DFT results

r2SCAN+U predicts that Fe2AlVO6 [P1] has an enthalpy of formation of -2.29 eV atom⁻¹.

r2SCAN meta-GGA predicts that TaGa2O3 [P2] has a volume per atom of 13.8 Å³ per atom.